Simulation summary

formula & symmetry & method & remark & energy of mixing from SrCaGe and SrCaSi in the P4/nmm structure [meV/atom] \\
\hline
Sr4Ca4SiGe3 & I4mm & DFT-LDA & doubtful: it includes the strain energy of another functional's geometry & 0.113 \\
Ca$_{4}$Sr$_{4}$Si$_{3}$Ge & I4mm & HSE03 & doubtful: it includes the strain energy of another functional's geometry & 0.029 \\